According to PET-OMat-S (machine-learned potential), InGa3Al2Sb6 (P3m1) has a G_VRH of 24.50 GPa, a polycrystalline Young's modulus (Hill) of 61.59 GPa, a C11 of 76.24 GPa, a C12 of 28.42 GPa, a C13 of 20.07 GPa and a C33 of 90.51 GPa.
At the DFT-PBEsol level, CaSn2Te3 (No. 71) (remark: without LO-TO splitting) shows a top zone-centre optical mode of 173 cm-1.
At the DFT-PBEsol level, Zn3Cd (No. 166) (fixed Zn3In cell) shows an electronic density of states near the Fermi level (within about 0.2 eV) of 0.340 states/eV per atom, a polarization-averaged intraband plasma energy of 10.14 eV, a free-carrier plasma energy in the ab plane of 10.63 eV, a free-carrier plasma energy in the c direction of 9.096 eV, a bulk resistivity × MFP, directional mean of 7.143 10⁻¹⁶ Ω m² and an in-plane ρ0 × λ (⊥ c) of 6.564 10⁻¹⁶ Ω m².
At the DFT (r2SCAN) level, TaTi5C6 (No. 164) shows a crystallographic density Dx of 6.604 g cm⁻³, a mean NN distance of 2.168 Å, an a-axis lattice constant of 3.082 Å, a unit-cell parameter c of 15.05 Å and a Ta-site bond length averaged over the 6 nearest neighbours of 2.196 Å.
At the DFT (r2SCAN) level, IrSn (Pnma) (on the lattice of IrGe) shows a mean NN distance of 2.527 Å and a Sn-site bond length averaged over the 6 nearest neighbours of 2.551 Å.
According to hybrid DFT (HSE06), BaPdAu2 (No. 166) has a mean atomic volume of 26.0 A^3/atom.
According to DFT (r2SCAN), PbCdSe2 (No. 160) (remark: without LO-TO splitting) has a top zone-centre optical mode of 184 cm-1.
At the PET-MAD-S 1.6 (machine-learned potential) level, SrPtGe3 (No. 107) (+2.4% strain applied along the [001] axis) shows a strain energy of 3.515 meV per atom and an applied uniaxial stress (σ > 0 for tension) of 2.269 GPa.
At the BEEF-vdW level, NbRuCo2 (No. 123) shows a bulk modulus of 236 GPa.
According to DFT-PBEsol, ZnGa2SnN4 (I-42m) (remark: doubtful) has a total (electronic + ionic) dielectric constant of 12.3.
At the r2SCAN+D4 level, NaLiCdO2 (P3m1) (-3% biaxial strain in the (11-20) plane) shows a strain energy of 9.519 meV per atom and an average in-plane stress (tensile positive) of -4.314 GPa.
At the hybrid DFT (HSE06) level, In2PbF4 (No. 139) shows a calculated band gap of 1.88 eV.
At the DFT (LDA) level, V4Cr (No. 166) (remark: without LO-TO splitting) shows a top zone-centre optical mode of 286 cm-1.
According to AM05+SOC, LaPdMnGe2 (I-4m2) (+1% biaxial strain in the (110) plane) has a magnetic moment per atom of 0.78 μ_B/atom.
According to RPA@r2SCAN, HfTiN (No. 156) has a ΔHf of -1.23 eV per atom.
At the PBEsol+U level, Zn2SbBr (No. 122) shows a CBM effective mass of 0.11 m_0.
According to hybrid DFT (HSE06), Hf2Ga (I4/mmm) has a calculated band gap of 0.00 eV. In the lab, Hf2Ga (C16 (Al2Cu type), I4/mcm) shows a band gap of 0 eV (a metal, no gap).
According to hybrid DFT (HSE06), YRhPdIn (F-43m) has an electronic density of states near the Fermi level (within about 0.2 eV) of 0.559 states/eV per atom, a ⟨vF⟩ of 5.802 10⁵ m/s, a C11 of 112.3 GPa, a C12 of 127.6 GPa and a C44 of 48.99 GPa.
At the HISS level, MgZnSn2As4 (No. 82) shows a calculated band gap of 1.35 eV.
According to hybrid DFT (HSE06), Ti2GaC (No. 160) has a lowest ω_opt(Γ) (< 0 if imaginary) of 118.1 cm-1.
According to hybrid DFT (HSE06), ZrIrGe (No. 189) has an electronic density of states near the Fermi level (within about 0.2 eV) of 0.350 states/eV per atom.
According to PET-OMat-S (machine-learned potential), Mg3Zn2Cu (No. 65) has a lowest ω_opt(Γ) (< 0 if imaginary) of 14.07 cm-1.
According to HSE06+D3(BJ), V2Se2BrCl (Pm) has a magnetic moment per atom of 0.67 μ_B/atom.
At the rVV10 level, L12 CrPt3 shows a lowest ω_opt(Γ) (< 0 if imaginary) of 113.8 cm-1.